Computed values

Calculations on CsK2P11 (R32) with HSE06 with spin-orbit coupling yield a calculated energy gap of 2.67 eV.